Sc$_5$As$_4$S (I4/m, tetragonal), phosphorus substituting for arsenic, 1-in-16 replacement | r²SCAN | substitution energy: -0.22 eV
AlGa5P4As2 (Cm) | GGA-PBEsol | volume: 21.0 Å³/atom